DFT results

Formula & Space group & System & Theory & Remark & Surface energy [J/m2] \\
\hline
Hf2FePtSb2(110) surface & #122 & 6.6 Å film & r²SCAN & doubtful & 1.60 \\